gaseous Ta(OMe), name: methoxotantalum
functional: ωB97M-V//ωB97X-D3(BJ)
remark: not checked against measurements
vertical ionization energy: 6.72 eV
EA_v: 0.17 eV
EA (adiabatic): 0.29 eV
anion vertical electron detachment energy (VEDE): 0.37 eV

gaseous C3H8, name: propane
functional: r2SCAN-D4//ωB97X-D3(BJ)
remark: this method's mean absolute error is over its lab check's limit
vertical ionization energy: 11.28 eV

gaseous IrCp, name: (cyclopentadienyl)iridium
functional: ωB97M-V//ωB97X-D3(BJ)
remark: not checked against measurements
vertical ionization energy: 6.54 eV
first adiabatic ionization energy: 6.40 eV
EA_v: 0.96 eV
EA (adiabatic): 1.08 eV
anion vertical electron detachment energy (VEDE): 1.08 eV

gaseous SnH2Cl2, name: dichlorodihydridotin
functional: B2GP-PLYP-D3(BJ)//ωB97X-D3(BJ)
remark: not checked against measurements
vertical ionization energy: 11.22 eV
first adiabatic ionization energy: 10.64 eV
EA (adiabatic): 1.36 eV
anion vertical electron detachment energy (VEDE): 3.07 eV

gaseous SeI, name: selenium monoiodide
functional: CCSD(T)//ωB97X-D3(BJ)
remark: not checked against measurements
vertical ionization energy: 8.76 eV
first adiabatic ionization energy: 8.77 eV
EA (adiabatic): 2.47 eV

gaseous TaCl4Br, name: bromotetrachlorotantalum
functional: ωB97M-V//ωB97X-D3(BJ)
remark: not checked against measurements
vertical ionization energy: 10.79 eV
first adiabatic ionization energy: 9.78 eV
EA_v: 2.52 eV
EA (adiabatic): 2.78 eV
anion vertical electron detachment energy (VEDE): 3.03 eV

gaseous AlMe(OSiMe3), name: methyl(trimethylsiloxo)aluminium
functional: r2SCAN-D4//ωB97X-D3(BJ)
remark: not checked against measurements
vertical ionization energy: 7.23 eV
AIE (cation rearranges): 6.20 eV
EA_v: 0.67 eV
EA (adiabatic): 0.97 eV
anion vertical electron detachment energy (VEDE): 1.33 eV

gaseous RuO2, name: ruthenium dioxide
functional: PBE0-D3(BJ)//ωB97X-D3(BJ)
vertical ionization energy: 10.18 eV

gaseous Ir(C4H6), name: (butadiene)iridium
functional: CCSD(T)//ωB97X-D3(BJ)
remark: not checked against measurements
vertical ionization energy: 6.49 eV
first adiabatic ionization energy: 6.27 eV
EA_v: 0.56 eV
EA (adiabatic): 1.22 eV
anion vertical electron detachment energy (VEDE): 1.30 eV

gaseous WCl3, name: tungsten trichloride
functional: CCSD(T)//ωB97X-D3(BJ)
remark: not checked against measurements
vertical ionization energy: 8.43 eV
EA_v: 1.57 eV
EA (adiabatic): 1.85 eV
anion vertical electron detachment energy (VEDE): 2.58 eV

gaseous Mo(NH2), name: amidomolybdenum
functional: PBE0-D3(BJ)//ωB97X-D3(BJ)
remark: not checked against measurements; a structure keeps a stray imaginary mode
vertical ionization energy: 6.83 eV
first adiabatic ionization energy: 6.77 eV
EA_v: 0.35 eV
EA (adiabatic): 0.40 eV

gaseous MoO, name: molybdenum monoxide
functional: CCSD(T)//ωB97X-D3(BJ)
remark: not checked against measurements
vertical ionization energy: 7.46 eV
EA_v: 1.21 eV

gaseous Ru(CO)2(PH3), name: dicarbonyl(phosphine)ruthenium
functional: ωB97M-V//ωB97X-D3(BJ)
remark: not checked against measurements
vertical ionization energy: 6.81 eV
EA_v: 0.83 eV
EA (adiabatic): 1.09 eV
anion vertical electron detachment energy (VEDE): 1.60 eV

gaseous HfF4(PH3), name: tetrafluoro(phosphine)hafnium
functional: PBE0-D3(BJ)//ωB97X-D3(BJ)
remark: not checked against measurements
vertical ionization energy: 11.45 eV
AIE (cation is a loosely bound fragment complex): 9.67 eV
EA (adiabatic): 0.34 eV
anion vertical electron detachment energy (VEDE): 1.44 eV

gaseous VO(OH)2, name: dihydroxooxovanadium
functional: PBE0-D3(BJ)//ωB97X-D3(BJ)
remark: not checked against measurements
vertical ionization energy: 9.22 eV
first adiabatic ionization energy: 8.86 eV
EA_v: 0.73 eV
EA (adiabatic): 1.27 eV
anion vertical electron detachment energy (VEDE): 1.89 eV

gaseous Zr(MeCp)Me, name: methyl(methylcyclopentadienyl)zirconium
functional: r2SCAN-D4//ωB97X-D3(BJ)
remark: not checked against measurements
vertical ionization energy: 5.92 eV
first adiabatic ionization energy: 5.65 eV
EA_v: 0.47 eV

gaseous SiMe2(NC4H8), name: dimethyl(pyrrolidino)silicon
functional: r2SCAN-D4//ωB97X-D3(BJ)
remark: not checked against measurements
vertical ionization energy: 6.36 eV
first adiabatic ionization energy: 5.37 eV
EA_v: 0.13 eV
EA (adiabatic): 0.68 eV
anion vertical electron detachment energy (VEDE): 1.44 eV

gaseous BrCl, name: bromine monochloride
functional: B2GP-PLYP-D3(BJ)//ωB97X-D3(BJ)
remark: not checked against measurements
vertical ionization energy: 10.83 eV
first adiabatic ionization energy: 10.77 eV
EA_v: 1.09 eV
EA (adiabatic): 2.59 eV
anion vertical electron detachment energy (VEDE): 4.07 eV

gaseous B2H6, name: diborane
functional: PBE0-D3(BJ)//ωB97X-D3(BJ)
vertical ionization energy: 11.72 eV
first adiabatic ionization energy: 10.85 eV

gaseous GeCp2, name: bis(cyclopentadienyl)germanium
functional: r2SCAN-D4//ωB97X-D3(BJ)
remark: not checked against measurements
vertical ionization energy: 7.61 eV
AIE (cation is a loosely bound fragment complex): 7.22 eV
adiabatic electron affinity (rearranged anion): 0.36 eV
vertical electron detachment energy of the rearranged anion: 1.35 eV

gaseous SnH2Ph, name: dihydrido(phenyl)tin
functional: B2GP-PLYP-D3(BJ)//ωB97X-D3(BJ)
remark: not checked against measurements
vertical ionization energy: 7.42 eV
first adiabatic ionization energy: 6.67 eV
EA_v: 1.38 eV
EA (adiabatic): 1.98 eV
anion vertical electron detachment energy (VEDE): 2.48 eV

gaseous As(OH)2, name: dihydroxoarsenic
functional: B2GP-PLYP-D3(BJ)//ωB97X-D3(BJ)
remark: not checked against measurements
vertical ionization energy: 7.76 eV
first adiabatic ionization energy: 7.47 eV
EA_v: 0.16 eV
EA (adiabatic): 0.72 eV
anion vertical electron detachment energy (VEDE): 0.95 eV

gaseous GeH, name: germylidyne radical
functional: ωB97M-V//ωB97X-D3(BJ)
remark: not checked against measurements
vertical ionization energy: 7.68 eV
first adiabatic ionization energy: 7.68 eV
EA_v: 1.04 eV
EA (adiabatic): 1.06 eV
anion vertical electron detachment energy (VEDE): 1.05 eV

gaseous GeCl3(O2CH), name: trichloro(formato)germane
functional: PBE0-D3(BJ)//ωB97X-D3(BJ)
remark: not checked against measurements
vertical ionization energy: 10.99 eV
first adiabatic ionization energy: 10.23 eV
EA_v: 0.49 eV
EA (adiabatic): 2.00 eV
anion vertical electron detachment energy (VEDE): 3.69 eV